{"formula": "SnCdAg2Se2Te2", "sg": "Fmm2, #42", "xc": "r2SCAN meta-GGA", "formation energy per atom [eV atom⁻¹]": -0.33}
{"formula": "Al3RhIr2", "sg": "Cmmm, #65", "case": "(001) in-plane biaxial strain of +1%", "xc": "HSE06 hybrid DFT", "remark": "without LO-TO splitting", "highest optical phonon frequency at Γ [cm⁻¹]": 364}
{"formula": "AlInSb2", "sg": "Pmn2_1, #31", "xc": "HSE06 hybrid DFT", "calculated Eg (direct) [eV]": 1.093}
{"formula": "In2Ga5P3Bi4", "sg": "R3m, #160", "xc": "r2SCAN meta-GGA", "calculated energy band gap [eV]": 0.00}
{"formula": "ZnMnF6", "sg": "R-3", "xc": "r2SCAN+rVV10", "calculated energy band gap [eV]": 3.02}
{"formula": "MoNbS3Se", "sg": "P3m1, #156", "case": "ε_[11-20] = +1.5%, uniaxial", "xc": "rev-vdW-DF2", "atomic volume [A^3/atom]": 19.6}
{"formula": "MoN", "sg": "P6_3/mmc, #194", "case": "ε_[0001] = +1.5%, uniaxial", "measured": "unstrained MoN (hexagonal, ordered, P63mc): band gap = 0 eV (a metal, no gap)", "xc": "DFT-LDA", "calculated energy band gap [eV]": 0.00}
{"formula": "CuNaS", "sg": "P4/nmm, #129", "xc": "mBEEF", "atomic volume [A^3/atom]": 16.6}
{"formula": "Si4Sn3Ge", "sg": "P1", "xc": "PET-OMAD-S (machine-learned potential)", "atomic volume [A^3/atom]": 25.1}
{"formula": "MgZn2Cl6", "sg": "C2/m", "case": "on the lattice of MgCd2Cl6", "xc": "PBEsol+D3(BJ)", "calculated energy band gap [eV]": 3.83}
{"formula": "SnSTe", "sg": "C2/m, #12", "case": "(100) in-plane biaxial strain of -0.8%", "xc": "r2SCAN+rVV10", "calculated energy band gap [eV]": 0.00}
{"formula": "ThCdF6", "sg": "Fm-3m, #225", "xc": "optB86b-vdW", "harmonic mean of the directional hole effective masses [m₀]": 1.052}
{"formula": "Ca2AsF", "sg": "Pmmn, #59", "xc": "DFT (PBEsol)", "formation energy per atom [eV atom⁻¹]": -2.19}
{"formula": "TaNbWMo", "sg": "P4mm", "xc": "DFT (PBEsol)", "compression modulus [GPa]": 248}
{"formula": "Si2CSn", "sg": "Fmm2", "case": "+3.6% biaxial strain in the (001) plane, other dimensions held", "xc": "DFT (PBEsol)", "calculated energy band gap [eV]": 0.00}
{"formula": "HgCs2GeSe4", "sg": "I-42m, #121", "case": "ε_[110] = -1.2%, uniaxial", "xc": "r2SCAN meta-GGA", "calculated energy band gap [eV]": 1.95}